{"compound": "AlIn3As4", "space_group": "I-42m, #121", "method": "r2SCAN meta-GGA", "modulus of rigidity [GPa]": 32, "modulus of elasticity [GPa]": 83}
{"compound": "L12 Pd3Sc", "method": "r2SCAN meta-GGA", "modulus of rigidity [GPa]": 58, "modulus of elasticity [GPa]": 155}
{"compound": "PrAsTe", "space_group": "Pnma", "method": "r²SCAN+rVV10", "modulus of rigidity [GPa]": 42, "modulus of elasticity [GPa]": 105}
{"compound": "VCa2O3", "space_group": "P-3m1, #164", "method": "r²SCAN+U+rVV10", "modulus of rigidity [GPa]": 95, "modulus of elasticity [GPa]": 233}
{"compound": "Zn6AgRh5", "space_group": "Immm, #71", "method": "r2SCAN meta-GGA", "modulus of rigidity [GPa]": 74, "modulus of elasticity [GPa]": 195}
{"compound": "TiBiO3Br", "space_group": "C2/m, #12", "method": "r²SCAN+rVV10", "modulus of rigidity [GPa]": 28, "modulus of elasticity [GPa]": 72}
{"compound": "Au7CaBa12", "space_group": "R-3, #148", "method": "r2SCAN meta-GGA", "modulus of rigidity [GPa]": 8, "modulus of elasticity [GPa]": 20}
{"compound": "NiAu2GeO4", "space_group": "P2/m", "method": "r²SCAN+U", "modulus of rigidity [GPa]": 60, "modulus of elasticity [GPa]": 162}